First-principles data

Calculations on Ba2Ca8Mg (P4/mmm) with r2SCAN yield a nearest neighbours (Ca–Mg) of 3.49 Å, a nearest neighbours (Ca–Ca) of 3.76 Å and a nearest neighbours (Ba–Ca) of 3.96 Å.
With r²SCAN+rVV10, we obtain for InTi4Se8 (R-3m) a nearest neighbours (Ti–Se) of 2.56 Å and a nearest neighbours (In–Se) of 2.87 Å.
With r²SCAN+U, we obtain for LiTlPuCl6 (P-31c) a nearest neighbours (Li–Cl) of 2.59 Å, a nearest neighbours (Pu–Cl) of 2.61 Å and a nearest neighbours (Tl–Cl) of 3.19 Å.
With r2SCAN, we obtain for Sc6PdCu5 (Cmmm) a nearest neighbours (Sc–Cu) of 2.78 Å and a nearest neighbours (Sc–Pd) of 2.82 Å.
With r²SCAN+rVV10, we obtain for Cs2US4 (I4/mmm) a nearest neighbours (U–S) of 2.45 Å and a nearest neighbours (Cs–S) of 3.56 Å.
With r²SCAN+rVV10, we obtain for AgBiTe2 (silver bismuth telluride) (Pnma) a nearest neighbours (Ag–Te) of 2.73 Å and a nearest neighbours (Bi–Te) of 2.98 Å.
Calculations on HfCuAl2 (P4/mmm) with r2SCAN yield a nearest neighbours (Cu–Al) of 2.81 Å and a nearest neighbours (Hf–Al) of 2.81 Å.
Calculations on Sr4RhAg2 (C2/m) with r2SCAN yield a nearest neighbours (Ag–Ag) of 2.89 Å and a nearest neighbours (Sr–Rh) of 2.92 Å.
Calculations on ScMg4Pd5 (P4/mmm) with r2SCAN yield a nearest neighbours (Mg–Pd) of 2.73 Å and a nearest neighbours (Sc–Pd) of 2.79 Å.
With r2SCAN, we obtain for Ba3Pb2BiO9 (P-1) a nearest neighbours (Bi–O) of 2.14 Å, a nearest neighbours (Pb–O) of 2.16 Å and a nearest neighbours (Ba–O) of 2.71 Å.
With r2SCAN, we obtain for Ca2Zn5Al (Cmcm) a nearest neighbours (Zn–Zn) of 2.53 Å, a nearest neighbours (Zn–Al) of 2.57 Å and a nearest neighbours (Ca–Zn) of 3.10 Å.
With r2SCAN, we obtain for Tl2Cu2US4 (C2/m) a nearest neighbours (Cu–S) of 2.31 Å, a nearest neighbours (U–S) of 2.70 Å and a nearest neighbours (Tl–S) of 3.20 Å.
Calculations on Ca2Rh3AlSi4 (P-4m2) with r2SCAN yield a nearest neighbours (Rh–Si) of 2.39 Å, a nearest neighbours (Al–Si) of 2.51 Å and a nearest neighbours (Ca–Si) of 3.08 Å.
Calculations on Cu3Mo4O12 (R-3) with r²SCAN+U yield a nearest neighbours (Mo–O) of 1.93 Å and a nearest neighbours (Cu–O) of 1.95 Å.
With r²SCAN+rVV10, we obtain for BeSO4·4H2O (I-4c2) a nearest neighbours (H–O) of 0.99 Å, a nearest neighbours (S–O) of 1.48 Å and a nearest neighbours (Be–O) of 1.61 Å.
With r²SCAN+rVV10, we obtain for K8CaTe6 (I-42m) a nearest neighbours (Te–Te) of 3.05 Å, a nearest neighbours (Ca–Te) of 3.13 Å and a nearest neighbours (K–K) of 3.50 Å.